First-principles data

| Crystal | Space group | System | Functional | Substitution energy E$_{sub}$ [eV] |
|---|---|---|---|---|
| Os$_2$ThB$_2$ | Fddd | Th-site Zr (ZrTh), 1 in every 6 substituted | MACE-MPA-0 (machine-learned potential) | 1.28 |
| Ga$_3$InSe$_3$S | P3m1 | In-site Cd (CdIn), 1 in every 4 substituted | PET-MAD-S 1.6+D3(BJ) (machine-learned potential) | 0.69 |
| gray Se | - | substitutional Sb (SbSe), 1 in every 27 substituted | PBE+D3(BJ) | 0.03 |
| Cu$_2$SrS$_2$ | I4/mmm | S-site P (PS), 1 in every 10 substituted | r2SCAN meta-GGA | 1.54 |